DFT results

When Al4ZnS7 [Pmn21, orthorhombic] is calculated with r2SCAN+rVV10 and r2SCAN (remark: signs depend on the cell's orientation), the piezoelectric stress coefficient (e15) is -0.04 C/m², the piezoelectric stress coefficient (e24) is -0.12 C/m², the piezoelectric stress coefficient (e31) is -0.02 C/m², the piezoelectric stress coefficient (e32) is -0.03 C/m² and the piezoelectric stress coefficient (e33) is 0.24 C/m².
We ran r2SCAN on Mg17Ba2 [R-3m, rhombohedral] and found that its highest phonon frequency is 299 cm-1, its mean phonon frequency is 163 cm-1, its Debye temperature of the mean phonon frequency is 312 K, its widest phonon gap is 14 cm-1, its zero point energy is 30.2 meV/atom and its isochoric specific heat at 298 K is 0.651 J/(g K).
When conduction electrons in SnHgAg2Se2S2 [C2, monoclinic] is calculated with r2SCAN + spin-orbit coupling (remark: The undoped crystal's own electrons and holes change the coefficient by 10 μV/K or more up to 10¹⁸ per cm³ at 600 K and up to 10¹⁹ at 900 K, and the second set's often at heavier doping and lower temperature too. Those values hang on the gap, and on giving electrons and holes the same relaxation time. r2SCAN usually makes a gap too narrow. HSE06 gives these bands a gap of 0.74 eV), the highest power factor over relaxation time (with a coefficient of at least 100 microvolt per K, 900 K) is 5.4 ×10¹⁰ W/(m K² s).
We ran r2SCAN and r2SCAN+rVV10 on La4N2Te3 [Pnma] and found that its static dielectric constant is 19.8.
When conduction electrons in AgXe2F10P [I4/mcm, tetragonal] is calculated with r2SCAN + spin-orbit coupling, the Seebeck coefficient at 900 K (doping 1e+18 per cm³) is -746 μV/K, the Seebeck coefficient at 900 K (doping 1e+19 per cm³) is -548 μV/K, the Seebeck coefficient at 900 K (doping 1e+20 per cm³) is -352 μV/K and the Seebeck coefficient at 900 K (doping 1e+21 per cm³) is -162 μV/K.
We ran r2SCAN on thulium pentaphosphide (TmP5) [P21/m, monoclinic] and found that its highest polar longitudinal frequency is 487 cm-1.
We ran r2SCAN on Zn 2p core electrons in orthorhombic zinc silicon nitride (reference: zinc, in space group 194) and found that its binding energy from the valence band top is 1020.06 eV, its binding energy shift is -1.74 eV, its initial state part of the shift is -3.30 eV and its screening part of the shift is 1.56 eV.
We ran r2SCAN+U and HSE06 on VTa2Ba3O9 [P-3m1, trigonal] and found that its strongest infrared line is 239 cm-1, its strongest infrared line's intensity is 4618 km/mol, its total infrared intensity is 16376 km/mol and its highest polar longitudinal frequency is 796 cm-1.
We ran r2SCAN + spin-orbit coupling on Mg2Ge2As3P [C2, monoclinic] and found that its undoped Seebeck coefficient with scattering by density of states (900 K) is -181 μV/K.
We ran r2SCAN+rVV10 and r2SCAN on chalcopyrite copper aluminium ditelluride and found that its strongest infrared line is 318 cm-1, its strongest infrared line's intensity is 323 km/mol, its total infrared intensity is 770 km/mol and its highest polar longitudinal frequency is 334 cm-1.
When Cr2ZnSe2S2 [F-43m, cubic] is calculated with r2SCAN, the volume is 19.3 Å³ per atom.
We ran r2SCAN on Ca2InRhO6 [P21/c] (remark: without LO-TO splitting) and found that its highest zone-center phonon frequency is 694 cm⁻¹.
We ran r2SCAN on LiAlPO5H [P-1, triclinic] and found that its rms displacement at 298 K (O, a) is 0.072 Å, its rms displacement at 298 K (O, b) is 0.074 Å and its rms displacement at 298 K (O, c) is 0.077 Å.
When BaFeF4 [Cmc21] is calculated with PBEsol+U, the electronic permittivity is 2.61, the ionic permittivity is 9.06, the refractive index is 1.62, the birefringence is 0.048, the reflectance below the gap is 0.055 and the electronic polarisability is 7.53 Å³ per formula unit.
When p-type carriers in SrBaNF [R3m, rhombohedral] is calculated with HSE06 + spin-orbit coupling (remark: The holes are so heavy that they may hop rather than move in bands, which the calculation assumes), the Seebeck coefficient at 900 K (doping 1e+18 per cm³) is 915 μV/K, the Seebeck coefficient at 900 K (doping 1e+19 per cm³) is 717 μV/K, the Seebeck coefficient at 900 K (doping 1e+20 per cm³) is 519 μV/K and the Seebeck coefficient at 900 K (doping 1e+21 per cm³) is 320 μV/K.
When CuZnPtO4 [Imma] (at 300 K) is calculated with r2SCAN, the frequency below which heat is carried (50%) is 59 cm-1 and the frequency below which heat is carried (90%) is 137 cm-1.
When WV2O8 [Cm, monoclinic] is calculated with r2SCAN, the powder d is 5.75 pm/V, the largest d with pump and harmonic polarised alike is 9.03 pm/V and the Miller ratio is 0.069 pm/V.
When Y3O8Se2Cl [Pnma, orthorhombic] is calculated with r2SCAN (remark: without LO-TO splitting), the highest zone-center phonon frequency is 868 cm⁻¹.
When CdCu2SiSeS3 [Cm, monoclinic] is calculated with r2SCAN, the static dielectric constant is 9.9.
We ran r2SCAN + spin-orbit coupling on ZnCdTe2 [P3m1, trigonal] and found that its undoped Seebeck coefficient with scattering by density of states (600 K) is -848 μV/K and its undoped Seebeck coefficient with scattering by density of states (900 K) is -576 μV/K.
When SrGa2Te2Se2 [Cccm] (at 300 K) is calculated with r2SCAN+rVV10, the median free path (heat carriers) is 19 nm, the median speed (heat carriers) is 1.7 km/s and the median lifetime (heat carriers) is 11 ps.
When SnZnCu2Te2Se2 [Fmm2, orthorhombic] is calculated with r2SCAN+rVV10, the nearest neighbours (Cu–Se) is 2.42 Å, the nearest neighbours (Zn–Se) is 2.49 Å, the nearest neighbours (Cu–Te) is 2.54 Å and the nearest neighbours (Sn–Se) is 2.62 Å.
We ran HSE06 + spin-orbit coupling on electrons in MgPdTeO6 [P-31c] and found that its Seebeck coefficient at 300 K (doping 1e+18 per cm³) is -729 μV/K, its Seebeck coefficient at 300 K (doping 1e+19 per cm³) is -530 μV/K, its Seebeck coefficient at 300 K (doping 1e+20 per cm³) is -334 μV/K and its Seebeck coefficient at 300 K (doping 1e+21 per cm³) is -147 μV/K.
When CaAsP2 [P-1, triclinic] (at 600 K) is calculated with r2SCAN, the frequency below which heat is carried in 100 nm grains (50%) is 65 cm-1 and the frequency below which heat is carried in 100 nm grains (90%) is 149 cm-1.
We ran r2SCAN+rVV10 on Ba2MgS3 [Pnma] (at 300 K) and found that its lattice thermal conductivity within one 100 nm grain (a) is 1.4 W/(m K), its lattice thermal conductivity within one 100 nm grain (b) is 2.5 W/(m K) and its lattice thermal conductivity within one 100 nm grain (c) is 1.1 W/(m K).
We ran r2SCAN on Ag2GaAlO4 [I-4] and found that its energy above hull is 90 meV/atom, its cohesive energy is 4.65 eV/atom and its density is 5.97 g/cm³.
When Hg2PdF8 [C2/m] is calculated with r2SCAN, the energy above hull is 5 meV/atom, the cohesive energy is 2.65 eV/atom, the density is 7.20 g/cm³ and the formation energy with spin-orbit coupling is -1.544 eV/atom.
We ran r2SCAN on MoV2O8 [C2/m, monoclinic] (remark: In frozen waves, with the same functional and other k-points, the mode nearest to the one at 323i cm⁻¹ lies at 301i, so that frequency is doubtful) and found that its percent change of axes for 1 percent of volume (a) is 0.29, its percent change of axes for 1 percent of volume (b) is 0.25 and its percent change of axes for 1 percent of volume (c) is 0.46.
We ran r2SCAN on ThK2F6 [P-62m, hexagonal] and found that its formation energy is -3.89 eV per atom.
We ran r2SCAN+rVV10 on C8H10N4NiO6S2 [P-1] and found that its rms displacement at 298 K (H, a) is 0.177 Å, its rms displacement at 298 K (H, b) is 0.176 Å, its rms displacement at 298 K (H, c) is 0.145 Å, its rms displacement at 298 K (S, a) is 0.122 Å, its rms displacement at 298 K (S, b) is 0.137 Å and its rms displacement at 298 K (S, c) is 0.092 Å.
When conduction electrons in Bi2Ni4ZrHf2Sb2 [I-42m, tetragonal] is calculated with HSE06 + spin-orbit coupling, the highest power factor over relaxation time (with a coefficient of at least 100 microvolt per K, 300 K) is 10 ×10¹⁰ W/(m K² s) and the highest power factor over relaxation time (with a coefficient of at least 100 microvolt per K, 600 K) is 35 ×10¹⁰ W/(m K² s).
We ran r2SCAN on BiInNi2Hf2 [I-42d, tetragonal] and found that its rms displacement at 298 K (Bi, c) is 0.067 Å and its rms displacement at 298 K (Bi, perpendicular to c) is 0.064 Å.